* LaZn3As3 (No. 62), neutral V_As center, site 4c at 0.14 0.25 0.57, As-rich: r²SCAN ΔEf 2.22 eV
* Gd3MnAlS7(10-10) surface (No. 173), top layer half a layer of Mn, then 2 S, from the bulk band edges: r²SCAN E_vac − E_CBM 3.29 eV
* Sr3BiO6(11-23) surface (No. 148), top layer Bi, then O and, on the other side, top layer O, then 2 O: r²SCAN mean surface excess energy per unit area 0.53 J/m², mean surface stress (fxx + fyy)/2 (tension positive) 0.5 N/m
* MnSb2O6 (P-31m), (10-11) surface, ending in O over O and Sb, from the bulk band edges: HSE IP 7.92 eV
* monoclinic gallium oxide, Ir_Ga center, site 4i at 0.34 0 0.19: r2SCAN with HSE06 band edges number of unpaired electrons (q = +2) 2, number of unpaired electrons (q = +1) 1, number of unpaired electrons (q = 0) 0.00
* Ba2CaAl2P4 (No. 12), Si_Al center, in the growth that favours it most: r2SCAN+rVV10 with HSE06 band edges defect formation energy of the +1 charge state for EF at the valence band edge 0.03 eV, defect formation energy of the 0 charge state for EF at the valence band edge 1.03 eV, defect formation energy of the -1 charge state for EF at the valence band edge 2.84 eV
* K3AlAs2 (No. 2), V_As center, site 2i at 0.13 0.91 0.54: r2SCAN+rVV10 with HSE06 band edges (remark: further charges may be stable) number of unpaired electrons (q = +3) 0.00, number of unpaired electrons (q = +2) 1, number of unpaired electrons (q = +1) 0.00
* zincite (zinc oxide), nearest-neighbor Na_Zn–S_O pair: r²SCAN E(+/3+) - E_VBM -0.18 eV, E(-/+) - E_VBM -0.04 eV
* La3SnO2(101) surface (No. 139), top layer half a layer of Sn, then La: r²SCAN work function 3.05 eV
* TaWIr6(10-11) surface (No. 187), top layer WIr, then 2 Ir: r²SCAN work function 4.77 eV
* K3Au3Sb2 (No. 166), Ba_K center, site 6c at 0 0 0.42, in the growth that favours it most: r2SCAN+rVV10 with HSE06 band edges (remark: further charges may be stable) defect formation energy of the +1 charge state for EF at the valence band edge -0.24 eV, defect formation energy of the 0 charge state for EF at the valence band edge 1.14 eV
* NaGaO2 (Pna21), Mg on Ga's site: r2SCAN with HSE06 band edges (remark: further charges may be stable) spectral width of the emission at T = 300 K (e⁻ capture, initial q = 0) 0.63 eV
* FeCr2Se4(100) surface (No. 12), top layer half a layer of Fe, then Se: r²SCAN Fe magnetic moment (topmost sites, within atomic spheres) 3.15 μB, Cr magnetic moment (topmost sites, within atomic spheres) 2.80 μB
* Sr2ZnSbP (No. 11), O_Sb center, in the growth that favours it most: r2SCAN+rVV10 with HSE06 band edges defect formation energy at mid-gap 3.31 eV
* (H3O)2ZrF6(010) surface (No. 15), top layer 2 H, then 2 F: r2SCAN+rVV10 average surface stress (fxx + fyy)/2 (positive in tension) 0.5 N/m
* KNa2O(OH) (I4mm), K vacancy: DD-RSH-CAM (remark: further charges may be stable) acceptor ionization energy (-/0) 2.51 eV, E_CBM - E(-/0) 3.63 eV